Calculated properties

DFT (PBEsol) gives a (100) film of Sc2Ni2In (about 7 Å thick (on the ordered crystal's own axes)) a unit-cell parameter a of 3.307 Å, a cell parameter along the b axis of 7.066 Å, a mean distance to the closest neighbouring atom of 2.541 Å and a height difference Δz between the highest and lowest atoms of 5.637 Å. r2SCAN+D3(BJ) predicts that a Bi-for-Hf substitution in ordered Hf<sub>0.5</sub>Zr<sub>0.25</sub>Ti<sub>0.25</sub>Se<sub>2</sub> (C2/m) (1 of 8 replaced) has a unit-cell parameter a of 12.19 Å, a cell parameter along the b axis of 7.481 Å, a unit-cell edge length c of 8.885 Å, a doped-site bond distance d<sub>avg</sub>, averaged over the 6 nearest neighbours of 2.854 Å and a change in average atomic volume of 0.437 %. DFT (r2SCAN) gives Rb<sub>2</sub>NiBr<sub>4</sub>Cl<sub>2</sub> (I4/mmm) a unit-cell parameter a of 7.151 Å, a unit-cell edge length c of 10.33 Å, a mass density of 3.900 g/cm^3, a mean distance to the closest neighbouring atom of 2.611 Å and a shortest interatomic distance d<sub>min</sub> of 2.231 Å. DFT (r2SCAN) gives a Co-for-Al substitution in fluorite-type platinum dialuminide (1 of 16 replaced) a unit-cell parameter a of 5.894 Å, a doped-site bond distance d<sub>avg</sub>, averaged over the 4 nearest neighbours of 2.542 Å and a change in average atomic volume of -0.500 %. DFT (r2SCAN) predicts that a Ti-for-Ta substitution (site 2 of 3) in Ta<sub>6</sub>NbN<sub>7</sub> (Pm) (1 of 12 replaced) has a unit-cell parameter a of 5.084 Å, a cell parameter along the b axis of 2.871 Å, a unit-cell edge length c of 10.59 Å, a doped-site bond distance d<sub>avg</sub>, averaged over the 6 nearest neighbours of 2.218 Å and a change in average atomic volume of -0.645 %. DFT (r2SCAN) gives a Te-for-I substitution in RbSr<sub>2</sub>O<sub>6</sub>I (R-3) (1 of 4 replaced) a unit-cell parameter a of 6.310 Å, a unit-cell edge length c of 14.48 Å, a doped-site bond distance d<sub>avg</sub>, averaged over the 6 nearest neighbours of 1.922 Å and a change in average atomic volume of 0.725 %. DFT (PBEsol) gives a Cu-for-Co substitution (site 3 of 3) in Co<sub>5</sub>Pd (P4/mmm) (10% Cu substitution) a unit-cell parameter a of 2.568 Å, a unit-cell edge length c of 10.25 Å, a doped-site bond distance d<sub>avg</sub>, averaged over the 12 nearest neighbours of 2.497 Å and a change in average atomic volume of 0.672 %. r2SCAN+D3(BJ) predicts that HfZrTaSe6 (R3) has a unit-cell parameter a of 6.341 Å, a unit-cell edge length c of 18.61 Å, a mass density of 7.106 g/cm^3, a mean distance to the closest neighbouring atom of 2.619 Å and a mean interlayer spacing ⟨d⟩ of 6.205 Å.